First-principles data

a (10-10)-cut slab of B4 (wurtzite, P63mc) AlN with 6 cationic layers and vacuum on both sides (1 Lu (on Al) per 92 Å² 3×2 cell, clean faces, dopants in the first cation layer) was studied in r2SCAN on r2SCAN+rVV10 geometries (remark: not checked against measurements), where its solution energy (taking up rock-salt LuN and giving off wurtzite AlN) equals 0.050 eV per Lu and its Δ(E_vac,near − E_vac,far) on doping (faces near to and far from the dopants) equals -0.73 eV.

an unsupported (001) nanosheet comprising 6 cationic layers of m-ZrO2 (P21/c) (unpassivated slab, 2×1 in-plane supercell, 2 Lu in place of Zr and 1 missing O per 54 Å², dopants in the second cation plane) was studied in one-shot HSE06 on r2SCAN+rVV10 orbitals and geometries (remark: not checked against measurements; includes a move of the O vacancy to the surface), where its E_sol(Lu), bixbyite Lu2O3 consumed, monoclinic ZrO2 released equals 0.066 eV per Lu.